DFT results

Ti2V2AlN3 [P63/mmc, no. 194], O-on-N substitution (O_N) (next to 6 Ti), 16.7% O | PBEsol+DMFT | largest screened d-shell local moment in the paramagnetic phase 0.414 μ_B | largest instantaneous d-electron local moment 1.895 μ_B
Co2PtCu4Al3 [P3m1, no. 156] | PBEsol+DMFT | largest screened d-shell local moment in the paramagnetic phase 0.954 μ_B | largest instantaneous d-electron local moment 1.556 μ_B
HgCoC4N4Se4 [P1] | PBEsol+DMFT | largest screened d-shell local moment in the paramagnetic phase 2.745 μ_B | largest instantaneous d-electron local moment 2.808 μ_B
TiPtCu4 [F-43m, no. 216], Ta-on-Ti substitution (TaTi), 1 in 4 | PBEsol+DMFT | largest screened d-shell local moment in the paramagnetic phase 0.099 μ_B | largest instantaneous d-electron local moment 1.647 μ_B
MgTaRh2 [I4/mmm, no. 139] | PBEsol+DMFT | largest screened d-shell local moment in the paramagnetic phase 0.048 μ_B | largest instantaneous d-electron local moment 1.175 μ_B | quasiparticle mass renormalization 1.056
ZrMnGa5 [P4/mmm, no. 123], Ta-on-Zr substitution (TaZr), 1 in 4 | PBEsol+DMFT | largest screened d-shell local moment in the paramagnetic phase 1.064 μ_B | largest instantaneous d-electron local moment 2.175 μ_B
Ca2CoTeO6 [P21/c], neutral O vacancy (site 1 of 3), 40-atom cell | PBEsol+DMFT | largest screened d-shell local moment in the paramagnetic phase 2.889 μ_B | largest instantaneous d-electron local moment 2.917 μ_B
BaCaRu2O8 [R-3, no. 148] | PBEsol+DMFT | largest screened d-shell local moment in the paramagnetic phase 1.299 μ_B | largest instantaneous d-electron local moment 1.968 μ_B
PbNbO3 [Pm-3m] | PBEsol+DMFT | largest screened d-shell local moment in the paramagnetic phase 0.182 μ_B | largest instantaneous d-electron local moment 1.487 μ_B
SrNiAs2 [Cmcm, no. 63] | PBEsol+DMFT | largest screened d-shell local moment in the paramagnetic phase 0.061 μ_B | largest instantaneous d-electron local moment 0.981 μ_B | quasiparticle mass renormalization 1.167
CoPTe [P21/c, no. 14] | PBEsol+DMFT | largest screened d-shell local moment in the paramagnetic phase 0.000 μ_B | largest instantaneous d-electron local moment 1.319 μ_B | quasiparticle mass renormalization 1.146
Nb2CoSi2(0 1 0) surface [C2/m, no. 12], 3.7 Å film | PBEsol+DMFT | largest screened d-shell local moment in the paramagnetic phase 0.265 μ_B | largest instantaneous d-electron local moment 1.774 μ_B | quasiparticle mass renormalization 1.249